Simulation summary

Formula, System, Method, pre-recoil O–W bond distance between the kicked species and the surface [Å], Atoms-in-molecules (AIM) charge on the kicked O before the impulse [e], Mean partial charge from Bader analysis on the tungsten attached to it before momentum transfer [e]
"initially bare W(110), then modified (added O: 21.2 per nm²)", "recoil ejection of O from the surface, kick along the outward normal to the O atom, which has 1 O-W bond to the surface and is outermost, 0.85 nm² cell at 0 K", r2SCAN meta-GGA, 1.70, -0.72, 2.57